* Pb2Sn2SeTe3 (P1): HSE theoretical widest gap near the Fermi level 0.534 eV, theoretical gap between filled and empty levels 0.534 eV